Simulation summary

Ru_Al substitutional defect at the RuAl(110)/Ti(0001) coincidence-lattice interface, 1 antisite/1.26 nm², supercell matching 10:18 surface cells, rotation θ = 5.3°, ε(Ti) = -2.2%, -4.2%; RPBE (remark: the same calculation in r2SCAN missed its lab check; an idealized interface, with no sites tried inside the Ti; a lower structure may exist; a lower, rearranged form isn't counted; the conductor would break within itself first); Rice-Wang change in the work of separation per antisite atom (negative if embrittling) (antisite atom on the RuAl fracture surface) 0.60 eV
non-crystalline InGaZnO4 formed by cooling at 270 kelvin per picosecond, O atom (bonded to 1 In, 1 Ga and 2 Zn; 3.71 Å from the defect) at interstitial H (charge -1; as a hydroxyl; nearest metals Zn at 2.6 Å, In at 2.6 Å, In at 2.7 Å, Ga at 3.0 Å and In at 3.4 Å); LAK on r²SCAN geometries (remark: such values missed their lab check; a learned potential made the glass; metals trap two of the electrons, and in HSE06 such forms are almost never as stable as charge +1; the sign means little, as η is near 1); quadrupole coupling C_Q of ¹⁷O 3.44 MHz
α-cristobalite SiO2(101) with 4.9 single silanols per nm², O atom (in C2H8HfInO3; bonded to H, Hf and In) of the adsorbed product of the step Hf-O-H* + InMe3 → Hf-O-InMe2* + CH4 (earlier: HfCl4 binds at O-H and loses Cl as HCl, then H2O replaces the grafted group's Cl with OH, releasing HCl (three times)), coverage 0.61 per nm²; r²SCAN on r²SCAN+rVV10 geometries (remark: the product may have lower forms); Bader charge of O (ground state) -1.31 e; Bader charge of O (with the core hole, counting its charge) -0.77 e; adsorbate's gain of Bader electrons with the core hole (which overstates the charge transfer) 0.15
the aqueous cleavage of the Hf-O bond of Hf(OH)3-OTi(OH)3 (a cluster model of doped or mixed HfO2) by OH⁻, 3 further explicit waters, etchant at 1 mol/L, hydrolysis; ωB97M-V/SMD//B3LYP-D4 (remark: this method missed its lab check; the metal has fewer neighbors than in many solids, so may react far more easily than its film; the metal may hold too few waters; ωB97M-V's barriers on metals are below measured ones; forms with a further bridge, which can be much lower, were left out); gas-phase electronic part of the Gibbs energy barrier at 25 °C 75.6 kJ/mol; continuum solvation part of the Gibbs energy barrier at 25 °C -19.1 kJ/mol; zero-point part of the Gibbs energy barrier at 25 °C 7.1 kJ/mol; thermal enthalpy part of the Gibbs energy barrier at 25 °C -5.0 kJ/mol; entropic (-TΔS) part of the Gibbs energy barrier at 25 °C 11.0 kJ/mol
gaseous ZrCpH2⁻, triplet, anion of: (cyclopentadienyl)dihydridozirconium; ωB97X-D3(BJ); H-Zr-H angle 111 degrees
vapor-phase elimination of atomic Cl from SiCl2(NH2) to give SiCl(NH2); PBE0-D3(BJ)//ωB97X-D3(BJ) (remark: not checked against measurements); bond dissociation energy at 0 K 2.86 eV
bond cleavage in gaseous SF2Cl⁻ yielding SF2⁻ and a neutral Cl atom; ωB97M-V//ωB97X-D3(BJ) (remark: not checked against measurements); dissociation energy at 0 K 3.12 eV
beta-Ga2O3 (C2/m), interstitial Ga, net spin 0 μB at charge +3 and 1 μB at charge +2; HISS (remark: one charge is never the lowest (negative U); the host also self-traps holes; such values missed their lab check); vertical emission energy if radiative (hole capture at charge +2) 2.58 eV